Simulation summary

Task: estimate the r²SCAN with spin-orbit coupling, by independent particles and with the shift to HSE06's gap result for bismuth pyrotitanate (Bi2Ti2O7) in I-42d (gap: HSE06, wavelength: 589, thickness: 500).
Answer: variation of the optical absorption onset with polarisation (SOC included) 0.00 eV, absorption coefficient α at λ = 589 nm (SOC included) 0 per μm, upper limit of solar power conversion efficiency (PCE) for a 500 nm film with SOC included 0.9 %, ε∞ (IPA+SOC) 6.42 and Abbe number including spin–orbit coupling 13.1